Computed values

| compound | system | method | remark | result |
|---|---|---|---|---|
| P-4m2 Si3Ge with 7.5×10²⁰ V atoms/cm³ occupying 6.25% of the Ge positions | ordered alloy, periodic array of neutral dopants, at the undoped r2SCAN lattice, no spin-orbit coupling | DFT-r2SCAN | not checked against measurements | ΔE_V on doping (host-core aligned) -0.180 eV; unfolded spectral weight of the valence band maximum 78 %; V contribution to the valence band maximum 14 %; spin splitting at the top of the valence band (E_minority − E_majority) 0.109 eV |
| attack of aqueous OH⁻ that breaks the Si–Si bond of the Si cluster model SiH3-SiH3 | 2 further explicit waters, etchant at 1 mol/L, associative path | DLPNO-CCSD(T)/CBS//B3LYP-D4 plus ωB97M-V/SMD solvation | this method missed its lab check | free energy of the pre-reaction complex with respect to the isolated reactants at 25 °C 29.3 kJ/mol; G(TS1) − G(separated reactants) for Si–O formation at 25 °C 42.2 kJ/mol; G(first intermediate, adduct) − G(separated reactants) at 25 °C 28.9 kJ/mol; Gibbs energy of the 2nd intermediate with respect to the infinitely separated reactants at 25 °C (bond ruptured, new group attached to the centre) 14.9 kJ/mol; ΔG(TS3, H transfer) vs. separated reactants at 25 °C 19.2 kJ/mol; ΔG(separated reactants → product complex) at 25 °C -83.4 kJ/mol |
| β-Si3N4(0001) with 6.0 NH2 and 6.0 NH per nm² | etch step (*N)HfF3 + HCl(g) → *NH + HfClF3(g) (HCl breaking the last Hf-N back bond; once the site has reacted with 2 HF; Hf in place of the reacting Si atom; the site also has a dative bond to *NH2), 1.50 nm² cell | transition-state theory on ωB97M-V//r²SCAN+rVV10 | r2SCAN+rVV10 missed its lab check on barriers; a higher saddle may lie on the way | log10 of the reaction rate per free site (s⁻¹) from the gas at 1 Torr and 250 °C -6.3; log10 of the reaction rate per free site (s⁻¹) from the gas at 1 Torr and 600 °C -3.0; base-10 logarithm of the forward rate constant in s⁻¹ at 25 °C, with the adsorbed state as the initial state -16.3; base-10 logarithm of the forward rate constant in s⁻¹ at 250 °C, with the adsorbed state as the initial state -3.9; base-10 logarithm of the forward rate constant in s⁻¹ at 600 °C, with the adsorbed state as the initial state 2.8 |
| baddeleyite (zirconium(IV) oxide) | point defect N_i, net spin 1 μB at charge -2 and 0 μB at charge -3 | HSE06 + one-dimensional multiphonon theory | one charge is never the lowest (negative U); the carrier changes its orbital on the way; the host also self-traps holes; from an extrapolated curve; other routes probably dominate; such values missed their lab check badly, and real capture can be far faster | direct non-radiative multiphonon capture cross-section for holes at 300 K, defect initially in charge state -3 5.8e-17 cm²; direct non-radiative multiphonon capture cross-section for holes at 150 K, defect initially in charge state -3 3.1e-17 cm²; direct non-radiative multiphonon capture cross-section for holes at 450 K, defect initially in charge state -3 1.2e-16 cm²; hole trapping coefficient at 300 K via direct multiphonon emission, trap charge state -3 prior to capture 3.7e-10 cm³/s; activation energy of the hole capture cross section near 300 K for charge state -3 0.04 eV |